DFT results

HSE06 on r2SCAN geometries gives an O atom (bonded to 2 Ga and 1 Zn at 1.82 to 2.10 Å) in amorphous InGaZnO4 with a low mass density of 4.75 g cm⁻³ (pristine, quenched model 4) (remark: such values missed their lab check; a learned potential made the glass) an oxygen-17 quadrupolar coupling C_Q of 5.60 MHz.